Simulation summary

triclinic Pb3Zn3Te4Se2 in P1, No. 1
functional: HISS
remark: doubtful: it includes the strain energy of another functional's geometry
PbZnSe2–PbZnTe2 mixing energy (R3m endmembers as reference): 4.885 meV/atom